First-principles data

crystal; symmetry; system; method; remark; result
h-BN-like ZnO with 8.33% Co substitution on the cation sublattice, layers constrained to be planar; -; stress-free, Zn44Co4O48 SQS supercell, one configuration; HSE06 on r2SCAN+rVV10 geometries; not checked against measurements; "valence band top measured from that of the wurtzite phase, using anion alignment -0.14 eV; ΔEc relative to wurtzite (anion-aligned) 0.06 eV"
reactant complex of the gas-phase protolysis Si(CH3)3(N(CH3)2) + CH3C(O)OH → Si(CH3)3(OC(CH3)(O)) + HN(CH3)2; -; multiplicity = 1; ωB97X-D3(BJ); -; "Si-N internuclear distance for the bond broken in going from reactants to products 1.77 Å; Mayer bond order of the Si–N bond broken in the reaction 0.91; H-O internuclear distance for the bond broken in going from reactants to products 1.02 Å; Mayer bond order of the H–O bond broken in the reaction 0.87; r_Si–O (bond formed during the reaction) 3.68 Å; Si-O Mayer bond order (bond formed by the reaction) 0.00"
CHCHC* splitting into CHC* and CH* on the (110) facet of D0₂₃-ZrAl3, Al-terminated; -; -; r2SCAN+rVV10//rev-vdW-DF2; not checked against measurements; energy of reaction with all species adsorbed separately 0.48 eV
AlP:Cd (F-43m, N_Cd = 7.6×10²⁰ cm⁻³, 3.12% of Al sites); -; neutral dopants in a periodic supercell, undoped r2SCAN lattice parameters, without SOC; HSE06 on r2SCAN geometries; this method missed its lab check; "rigid-band optical mass of the undoped host at the same hole density 0.616 m0; unscreened ħω_p (undoped host, rigid bands, same hole concentration) 1.30 eV"
EtSH adsorbed on bare amorphous Al2O3; -; coverage 0.90 per nm², reacted: split into C2H5S (on Al) and H (on O), 1 S-H bond opened; r2SCAN+rVV10; "not checked against measurements; one small patch, and a learned potential made the glass; other products may be lower"; ΔE_ads, reactive, from the gas phase (exothermic < 0) -1.80 eV
dissociation of adsorbed CH3CHCHC into adsorbed CH2CHCHC and H on Co(0001); -; -; RPBE//rev-vdW-DF2; -; transition-state energy relative to the adsorbed reactant 0.60 eV
Hf0.5Zr0.5O2 in the tetragonal P42/nmc structure with Ba replacing 6.25% of the cations, charge-balanced by vacancies on 3.12% of the O sites; -; in-plane lattice fixed to the polar phase's (111) plane at +2% biaxial strain, most stable orientation of this phase, one Hf15Zr15Ba2O62 special quasirandom structure; HSE06 on r2SCAN+rVV10 geometries; "not checked against measurements; the polar phase is strongly distorted; the tetragonal cell is distorted, and is tetragonal only on average"; "energy of the highest filled state with respect to the polar Pca2_1 film's, with the anions as the alignment reference -0.04 eV; E_CBM − E_CBM(polar Pca21 film), aligned at the anions 0.00 eV"
nitrided SiO2 on the polar faces of 4H-SiC; -; "O vacancy (charge +2; 4.3 Å into the amorphous SiO2 from the interface at the C face (000-1) of 4H-SiC; nearest its centre are O at 2.3 Å, O at 2.6 Å and Si at 2.7 Å) in a stack"; PBEsol on HSE06 geometries; "atoms' shifts narrowly missed their lab check; one small model of the interface; atoms move off their sites"; "initial-state contribution to the defect-induced O 1s binding-energy shift of an atom 3.5 Å from the defect's center 1.08 eV; defect-induced Si 2p core-level binding energy shift (initial-state approximation, single atom at 3.6 Å from the defect centre, lower-valued of 2 groups there) 0.86 eV; initial-state ΔBE(Si 2p) due to the defect (single atom, higher ΔBE of 2 site types 3.6 Å from defect center) 1.85 eV; initial-state contribution to the defect-induced Si 2p binding-energy shift of an atom 3.7 Å from the defect's center 1.20 eV; initial-state contribution to the defect-induced O 1s binding-energy shift of an atom 3.7 Å from the defect's center 0.66 eV"
SiH2(NHtBu)2 adsorbed on bare TiN(111), ending in Ti; -; coverage 0.68 per nm², intact; r2SCAN+rVV10; "the slab's magnetism is unchecked; the slab's magnetism is probably much exaggerated; at best metastable, as a reacted form is lower in r2SCAN+rVV10"; "deformation energy of the substrate 0.06 eV; adsorbate preparation energy 2.03 eV; interaction energy between the distorted adsorbate and distorted surface -5.65 eV; non-local dispersion part of the adsorption energy -0.81 eV"
amorphous gallium-zinc oxide (5:1 Ga:Zn); -; "O atom (bonded to 3 Ga; 2.47 Å from the defect) at interstitial H (charge -1; as H on metal; nearest metals Ga at 1.6 Å, Ga at 2.1 Å, Ga at 2.5 Å, Ga at 3.0 Å and Ga at 3.7 Å)"; LAK on r2SCAN geometries; "such values missed their lab check; a learned potential made the glass; usually not the lowest form at this charge; includes a lasting rearrangement of the glass"; electric quadrupole coupling constant C_Q of the O-17 nucleus 5.46 MHz
hydroxylated (001) surface of monoclinic HfO2 with 7.6 bridging OH groups per nm²; -; band of the O-H stretch of OH bonded to two Hf (one mode per cell) at the reacting site after the step O-H* + MoO2Cl2 → O-MoO2Cl* + HCl, slab model with a cell area of 1.1 nm²; GGA-PBEsol; "not checked against measurements; the product may have lower forms"; infrared intensity I⊥ (per cell, field perpendicular to the surface plane) 32 km/mol
zinc-blende SiGe; -; substitutional silver impurity at the silicon site, chemically ordered alloy, total spin moment of 2 μ_B in the +1 charge state and 1 μ_B in the 0 charge state; r²SCAN; "the spin is unsure; such barriers missed their lab check, and real ones can be far lower"; "hole capture barrier Eb (classical, CCD, initial charge state q = 0) 0.00 eV; nonradiative hole capture barrier in the Marcus approximation, charge state 0 before capture 0.00 eV"
bare (101) surface of anatase TiO2; -; "Cl atom (bonded to Si, and to Ti of the surface; one of 2 alike) of intact adsorbed SiH2Cl2, areal coverage of 0.86 per square nanometer"; r2SCAN on r2SCAN+rVV10 geometries; at best metastable, as a reacted form is lower; "Bader atomic charge q(Cl) in the electronic ground state -0.73 e; Bader charge on core-ionised Cl, counting the hole's positive charge 0.01 e; extra electrons in the adsorbate's Bader volumes with the core hole relative to the ground state (overestimate of charge transfer) 0.10"
Si2N2O; Cmc21; Cr on Si's site, charge -1, spin 3/2, about C1 symmetry, nucleus: Si with 1 O at 1.64 Å and 3 N at 1.69 to 1.74 Å, 2.99 Å from the atom with the most spin; HSE06; the isotropic part lacks core polarization; "²⁹Si a_iso -8.71 MHz; A_dip(²⁹Si) (A∥ = A_iso + 2A_dip) -0.72 MHz"
gaseous In(OH)3; -; name: trihydroxoindium; G0W0@ωB97X-D3(BJ)//ωB97X-D3(BJ); not checked against measurements; "binding energy of occupied level 8 counted down from the HOMO, degenerate levels counted once 25.5 eV; binding energy of occupied level 9 counted down from the HOMO, degenerate levels counted once 30.4 eV"
tantalum nitride TaN; P-6m2, hexagonal; substitutional hafnium impurity at the tantalum site, element-rich limits at μi = μi(pure element) or where a vacancy formation energy reaches zero, other compounds neglected; r²SCAN; not checked against measurements; "solution energy of Hf under Ta-rich conditions, relative to bulk Hf -0.35 eV; solution energy of Hf under N-rich conditions, relative to bulk Hf -3.00 eV"